{"compound": "In₃NiPd(112̄0) slab", "space_group": "P3̄m1, trigonal", "system": "thickness t = 6.7 Å", "method": "DFT (LDA)", "remark": "doubtful", "N(E) within ~0.2 eV of E_F [states/eV per atom]": 0.480}
{"compound": "Au₄PtY₅(101) slab", "space_group": "P4/mmm, tetragonal", "system": "thickness t = 10.4 Å", "method": "HSE12s", "N(E) within ~0.2 eV of E_F [states/eV per atom]": 0.525}
{"compound": "Al₂ZnAu₂(010) slab", "space_group": "Pmmn, orthorhombic", "system": "thickness t = 8.7 Å", "method": "HISS+SOC", "N(E) within ~0.2 eV of E_F [states/eV per atom]": 0.280}
{"compound": "AlAg₄La₅(101) slab", "space_group": "P4/mmm, tetragonal", "system": "thickness t = 11.0 Å", "method": "r2SCAN+SOC", "remark": "doubtful: it includes the strain energy of another functional's geometry", "surface energy [J m⁻²]": 1.0}